According to ωB97M-V//ωB97X-D3(BJ), the gas-phase ion-pair formation e⁻ + guan → (CH3)2NC(N)NCH(CH3)2⁺ (rearranged) + iPr⁻ + e⁻ (parent molecule: the neutral radical of the N,N'-diisopropyl-2-dimethylamidoguanidinato ligand) (remark: not checked against measurements) has a thermochemical threshold Eth(0 K) of 8.33 eV.

According to r2SCAN on HSE06 geometries, the V(C)–B(C) complex in C [#227] (charge 0, spin 1/2, about Cs symmetry, nucleus: B with 3 C at 1.55 Å, part of the defect, 2.69 Å from the atom with the most spin) (remark: may be spin-contaminated; in a test radical the isotropic part was over 25% off the all-electron value) has an a_iso(¹¹B) of -5.44 MHz and a b(¹¹B) (A∥ = a + 2b) of -1.17 MHz.

At the HSE06 level, a Sb(Al) center in α-Al₂O₃ [#167] (charge -3, spin 1/2, about C1 symmetry, nucleus: O with 3 Al at 1.78 to 1.86 Å and 1 Sb at 2.34 Å, 2.34 Å from the atom with the most spin) (remark: this charge is never the stable one) shows a principal component of A(¹⁷O) with the smallest absolute value of -101 MHz, an oxygen-17 hyperfine interaction tensor eigenvalue with the middle absolute value of -101 MHz, a largest-magnitude principal value of the ¹⁷O hyperfine tensor of -148 MHz and an A_iso^core(¹⁷O) of 11.3 MHz.

According to r2SCAN, an ordered alloy with Se substituting for 1 of 16 Si atoms in Si [#227] (neutral Si₁₅Se supercell, space group F4̄3m, (111)[112̄] shear, all other stress components relaxed) has an energy increase ΔE relative to the unsheared crystal at 21% shear strain of 75.8 meV atom⁻¹, an energy increase ΔE relative to the unsheared crystal at 24.5% shear strain of 100.9 meV atom⁻¹, an energy increase ΔE relative to the unsheared crystal at 28% shear strain of 129.4 meV atom⁻¹, an energy increase ΔE relative to the unsheared crystal at 31.5% shear strain of 161.0 meV atom⁻¹, an energy increase ΔE relative to the unsheared crystal at 35% shear strain of 194.4 meV atom⁻¹ and an energy increase ΔE relative to the unsheared crystal at 36.8% shear strain of 211.0 meV atom⁻¹.

According to r2SCAN, one F atom replacing one O atom in amorphous In-Ga-Zn oxide (In:Ga:Zn atomic ratio 3:1:2) (fluoride-type F with three In nearest neighbors (2.17, 2.32, 2.34 Å), defect in the +1 state) (remark: a learned potential made the glass) has a highest harmonic wavenumber of the defect with the host atoms frozen of 372 cm-1 and a Bader charge on that F atom of -0.80 e.

At the LDA level, polar orthorhombic (Pca21) HfO2 ((011) film at 0% biaxial strain, lowest unconstrained path found for polarization reversal in 32 formula units) (remark: not checked against measurements) shows an energy barrier for polarization reversal of 55.5 meV per formula unit.

At the PBEsol on r2SCAN+rVV10 geometries level, a ferroelectric o-phase (Pca21) Hf₀.₅Zr₀.₅O₂ (001) layer between two grounded Mo (110) contacts (8 cation planes thick, ordered alloy, bcc Mo strained to fit the film, abrupt single-domain model, polarization counted from cubic fluorite, polarized from bottom to top, with one O vacancy between cation planes 6 and 7 from the bottom, on a site that is threefold in the bulk, one per 79 Å², neutral cell) (remark: not checked against measurements) shows a vacancy creation energy referred to O₂ at 0 K, with no correction of 6.36 eV.

According to r2SCAN, an In atom (bonded to 5 O; 3.76 Å from the defect) at an O vacancy holding one H (charge +1; as H on metal; the missing O was bonded to 3 In and 1 Ga; nearest metals In at 2.0 Å, In at 2.2 Å, In at 2.3 Å, Ga at 2.9 Å and In at 3.7 Å) in indium gallium oxide (amorphous, 3 In per 1 Ga) (remark: not checked against measurements; a learned potential made the glass; without the cell's charged background, about 0.2 eV higher per unit of positive charge; with the core hole its sign may differ) has an initial-state ΔBE(In 1s) vs. the In mean in the defect-free film of -0.23 eV and an In 1s binding energy shift in the initial-state approximation, relative to the same atom without the defect of -0.01 eV.